CuNiMg (Imma) was studied in r²SCAN, where its atomic volume equals 13.4 Å3/atom.

ScBaLiSe<sub>3</sub> (Cmcm) was studied in r²SCAN, where its average Bader charge of Li equals 0.86 e, its average Bader charge of Ba equals 1.47 e, its average Bader charge of Sc equals 1.82 e and its average Bader charge of Se equals -1.38 e.

CuPdV (P4/nmm) was studied in r²SCAN, where its hyperbolic bandwidth equals 0.00 eV and its average interband dielectric loss factor ε″ over the 800–2500 nm band equals 46.

Within r²SCAN, AgPt<sub>2</sub>Pd<sub>9</sub> (P4/mmm) is found to have an average Bader volume per Pd atom of 14.8 Å³, an average Bader volume per Pt atom of 16.9 Å³ and an average Bader volume per Ag atom of 14.8 Å³.

Within r²SCAN, Sr2Zn3InGe4 (P-4m2) is found to have a B<sub>0</sub> of 60 GPa.

CuP<sub>2</sub> (P2<sub>1</sub>/c) was studied in r²SCAN, where its elastic constant C<sub>46</sub> equals -14.0 GPa.

Within r²SCAN, Sn<sub>3</sub>AuPd<sub>5</sub> (P6<sub>3</sub>/mcm) is found to have a main component V<sub>zz</sub> of the EFG tensor at Sn of 11.8 ×10²¹ V/m² and an EFG asymmetry parameter η at the Sn site of 0.25.

C<sub>4</sub>H<sub>4</sub>BaO<sub>6</sub> (P2<sub>1</sub>2<sub>1</sub>2<sub>1</sub>) was studied in r2SCAN+rVV10, where its band gap pressure coefficient equals -11.2 meV/GPa, its theoretical bandgap volume deformation potential α<sub>V</sub> equals 0.47 eV, its theoretical logarithmic volume derivative of the minimum direct bandgap equals 0.64 eV and its inverse volume compressibility equals 41.9 GPa.

GaY<sub>2</sub>As (Cmcm) was studied in r²SCAN, where its interband imaginary permittivity ε″ at 3 eV equals 12 and its interband imaginary permittivity ε″ at 5 eV equals 8.0.

Within r2SCAN shifted to the HSE06 gap, CuLa<sub>3</sub>SiS<sub>7</sub> (P6<sub>3</sub>) is found to have a zero-frequency electronic refractive index of 2.51, an ε<sub>∞</sub> of 6.28, an index of refraction at 589 nm of 2.66, a static electronic birefringence of 0.079, a birefringence at 589 nm of 0.103 and an Abbe number of 13.

Within r²SCAN, GaAg<sub>2</sub>SrF<sub>8</sub> (P2/m) is found to have an Ag 4d orbital occupancy per atom of 9.6, a silver 4d band centre (filled states only, valence band top at zero) of -1.64 eV, a Ga 4s orbital occupancy per atom of 0.4, a gallium 4s band centre (filled states only, valence band top at zero) of -6.72 eV, a Ga 4p orbital occupancy per atom of 0.5 and a gallium 4p band centre (filled states only, valence band top at zero) of -4.76 eV.

UY<sub>3</sub>Rb<sub>4</sub>Se<sub>8</sub> (R-3m) was studied in r2SCAN+rVV10, where its in-plane (ab) hole effective mass equals 1.1 m0 and its c-axis hole mass m<sub>h</sub>,c equals 47 m0.